Task: estimate the HSE06 result for CaTl$_{2}$Cl$_{4}$ (C2/m).
Answer: calculated band gap 4.46 eV